At the DD-PBE0 on HSE06 geometries level, an Ag substitutional on Si (Ag_Si) in zinc-blende SiGe (an ordered alloy, charge -1, spin 1, about C3v symmetry, nucleus: Ag with 4 Ge at 2.44 to 2.51 Å, part of the defect and with the most spin) (remark: transition-metal guests' couplings missed their lab check; the ground state is unsure; the orbital term is left out, and may be large) shows an axial ¹⁰⁷Ag hyperfine coupling b (A∥ = a + 2b) of 6.70 MHz.
According to PBEsol on HSE06 geometries, an Ag substitutional on Ga (Ag_Ga) in β-Ga2O3 (C2/m, #12) (charge +1, spin 1/2, on the Ga site with 6 O at a mean 2.00 Å, about C1 symmetry, nucleus: Ag with 6 O at 1.98 to 2.22 Å, part of the defect, 2.15 Å from the atom with the most spin) (remark: transition-metal guests' couplings missed their lab check; the orbital term is left out, and may be large) has an axial ¹⁰⁷Ag hyperfine coupling b (A∥ = a + 2b) of -21.2 MHz.